Calculated properties

r2SCAN run on orthorhombic PbSn₃Nb₂ (No. 43) finished: mean distance from Pb to its 15 nearest neighbours = 3.402 Å
r2SCAN run on orthorhombic PbSn₃Fe₂ (No. 42) finished: mean distance from Pb to its 15 nearest neighbours = 3.270 Å